Formula, System, Theory, Remark, Density of states at the Fermi level in cation plane 1 [per eV per cation], Density of states at the Fermi level in cation plane 2 [per eV per cation], Density of states at the Fermi level in cation plane 3 [per eV per cation], Density of states at the Fermi level in cation plane 4 [per eV per cation], Density of states at the Fermi level in cation plane 5 [per eV per cation], Density of states at the Fermi level in cation plane 6 [per eV per cation]
ferroelectric o-phase (Pca21) Hf0.5Zr0.5O2 (001) layer between two grounded N-terminated TiN (111) contacts, "8 cation planes thick, ordered alloy, rock-salt TiN strained to fit the film, abrupt single-domain model, polarization counted from cubic fluorite, with 1/2 O added for each outermost cation at its top interface, polarized toward the top interface, planes counted from the interface that the polarization points away from", r2SCAN+rVV10, not checked against measurements; an electrode reconstructed, 0.00032, 1.7e-05, 1.1e-06, 9.7e-08, 8.5e-08, 8.7e-07